substitutional Si on the C site near the SiO₂/4H-SiC(11-20) interface, 2.0 Å inside the 4H-SiC as measured from interface 1, site with 4 bonds to Si by HSE06 (remark: one site in one model) => M_tot (spin) for charge state +1 1 μ_B, shortest bond length of the Si atom, to C, charge state +1 1.943 Å, intrinsic atomic orbital (IAO) partial charge of Si in charge state +1 0.26 e, maximum Hirshfeld spin moment on a single atom (Si), charge state +1 0.17 μ_B